Calculated properties

Zr4Al2CS (space group P-3m1), P substituting for C, 1 in 4
functional: PBEsol
near-Fermi-level density of states (DOS, window half-width ≈ 0.4 eV): 0.461 states/eV per atom

NiCuO4 (space group Imma, No. 74)
functional: PBE
remark: doubtful
near-Fermi-level density of states (DOS, window half-width ≈ 0.4 eV): 0.462 states/eV per atom
DOS spin polarization near E_F: 41.03 %

TaSnS2 (space group P63/mmc, No. 194), neutral vacancy on the S sublattice (V_S), 32-site supercell
functional: PBEsol
remark: doubtful
near-Fermi-level density of states (DOS, window half-width ≈ 0.4 eV): 0.275 states/eV per atom

Sn2SiGe3 (space group P3m1, No. 156), In incorporated on the Sn sublattice (In_Sn) (next to 3 Ge and 1 Si), 1 out of 8
functional: PBEsol
near-Fermi-level density of states (DOS, window half-width ≈ 0.4 eV): 0.149 states/eV per atom

Ti2NbTa2C5 (space group R3m, No. 160)
functional: LDA
near-Fermi-level density of states (DOS, window half-width ≈ 0.4 eV): 0.315 states/eV per atom

SbVS4 (space group P-6m2, No. 187), Mo incorporated on the vanadium sublattice (Mo_V), 1 out of 4
functional: PBE+D3(BJ)
remark: doubtful
near-Fermi-level density of states (DOS, window half-width ≈ 0.4 eV): 0.524 states/eV per atom
DOS spin polarization near E_F: -2.03 %
total spin magnetic moment of the cell: 0.318 μ_B
highest spin moment of any atom: 0.108 μ_B

TaWO4 (space group Cmmm, No. 65), Br incorporated on the O sublattice (Br_O) (next to 2 Ta and 1 W), doped with 12.5% bromine
functional: WC
near-Fermi-level density of states (DOS, window half-width ≈ 0.4 eV): 0.360 states/eV per atom

ZrTi5N6 (space group C2/m, No. 12)
functional: vdW-DF-C09
near-Fermi-level density of states (DOS, window half-width ≈ 0.4 eV): 0.392 states/eV per atom

HfTi4VN6 (space group P3m1, No. 156)
functional: r2SCAN
near-Fermi-level density of states (DOS, window half-width ≈ 0.4 eV): 0.481 states/eV per atom

Hf2Ti4C3N3 (space group Cm, No. 8), neutral vacancy on the C sublattice (V_C) (next to 1 Hf and 5 Ti), 36-site supercell
functional: r2SCAN
near-Fermi-level density of states (DOS, window half-width ≈ 0.4 eV): 0.282 states/eV per atom

Hf2ZrTa3N6 (space group P3m1), neutral Hf vacancy (site 2 of 2), 48-atom cell
functional: PBEsol
near-Fermi-level density of states (DOS, window half-width ≈ 0.4 eV): 0.252 states/eV per atom

Nb3WS5Te3 (space group Cm, No. 8)
functional: PBE+D3(BJ)
remark: doubtful
near-Fermi-level density of states (DOS, window half-width ≈ 0.4 eV): 0.579 states/eV per atom

CoNiSi4 (space group R-3m, No. 166)
functional: PBE
near-Fermi-level density of states (DOS, window half-width ≈ 0.4 eV): 0.191 states/eV per atom

HfTa3C4 (space group Pm-3m, No. 221)
functional: r²SCAN+D3(BJ)-ATM
remark: doubtful
near-Fermi-level density of states (DOS, window half-width ≈ 0.4 eV): 0.308 states/eV per atom

LaCu2Ge2 (space group I4/mmm, No. 139), neutral vacancy on the Ge sublattice (V_Ge), 25-site supercell
functional: WC
near-Fermi-level density of states (DOS, window half-width ≈ 0.4 eV): 0.348 states/eV per atom

Si2CGe (space group Pmn21, No. 31)
functional: PBE+D3(BJ)
near-Fermi-level density of states (DOS, window half-width ≈ 0.4 eV): 0.137 states/eV per atom

L12 Ni3Pd
functional: PBE
near-Fermi-level density of states (DOS, window half-width ≈ 0.4 eV): 1.486 states/eV per atom
DOS spin polarization near E_F: -62.37 %
highest spin moment of any atom: 0.730 μ_B

Co3NiSi8 (space group Pmmm, No. 47)
functional: PBEsol
near-Fermi-level density of states (DOS, window half-width ≈ 0.4 eV): 0.262 states/eV per atom

gold diantimonide (space group Pa-3, No. 205), Ge incorporated on the Sb sublattice (Ge_Sb), 1 out of 16
functional: PBE
near-Fermi-level density of states (DOS, window half-width ≈ 0.4 eV): 0.439 states/eV per atom

BaSrNb2O6 (space group P4/mmm, No. 123)
functional: revPBE
remark: doubtful
near-Fermi-level density of states (DOS, window half-width ≈ 0.4 eV): 0.248 states/eV per atom

pyrite palladium diselenide
functional: PBE
near-Fermi-level density of states (DOS, window half-width ≈ 0.4 eV): 0.558 states/eV per atom

VCr2SeSTe4, neutral Cr on the Te site (Cr_Te) (site 2 of 4) in a sheet, 27-site supercell
functional: r2SCAN
remark: not the ground state; doubtful
near-Fermi-level density of states (DOS, window half-width ≈ 0.4 eV): 0.447 states/eV per atom
DOS spin polarization near E_F: 14.80 %
total spin magnetic moment of the cell: 14.64 μ_B
highest spin moment of any atom: 2.822 μ_B

La2Pd2Pt2Ga3Al3 (space group P-3m1)
functional: PW91
near-Fermi-level density of states (DOS, window half-width ≈ 0.4 eV): 0.424 states/eV per atom

TaNbCo6 (space group P4/mmm, No. 123), neutral Nb on the Ta site (Nb_Ta), 32-site supercell
functional: PBE
near-Fermi-level density of states (DOS, window half-width ≈ 0.4 eV): 1.091 states/eV per atom